Simulation summary

crystal; symmetry; functional; density [g/cm³]; formation energy with respect to competing phases [meV/atom]; DOS at the Fermi level [per eV per atom]
tetragonal La2NiS2Se2; I4/mmm, no. 139; PBEsol; 6.18; 42; 0.26